First-principles data

CsCl-type RuAl bicrystal with Cu-for-Ru substitution at its Σ5 (310)[001] symmetric tilt boundary, 1.18 solutes per nm² of boundary | DFT-r2SCAN (remark: the solute's site lies off the boundary plane) | shortest Cu–Al interatomic distance: 2.35 angstrom | shortest Cu–Ru interatomic distance: 2.54 angstrom | Bader charge of the Cu solute: -0.37 e | dilation normal to the GB plane relative to the clean GB: -0.01 angstrom